{"formula": "α-As2Te3", "sg": "C2/m, No. 12", "case": "boron interstitial defect", "xc": "DD-RSH-CAM", "remark": "this charge state isn't settled", "distance from the B atom to its nearest neighbour, As (charge +3) [Å]": 2.05, "distance from the B atom to its nearest neighbour, As (charge +1) [Å]": 2.05}
{"formula": "monoclinic As2Se3", "sg": "P2_1/c, No. 14", "case": "boron on the selenium site, 4e site, 2-fold As coordination, ⟨d⟩ = 2.41 Å", "xc": "r²SCAN+rVV10", "distance from the B atom to its nearest neighbour, As (charge +1) [Å]": 2.04, "displacement of the B atom from the lattice site (charge +1) [Å]": 1.88, "distance from the B atom to its nearest neighbour, Se (charge -1) [Å]": 2.03, "displacement of the B atom from the lattice site (charge -1) [Å]": 2.03}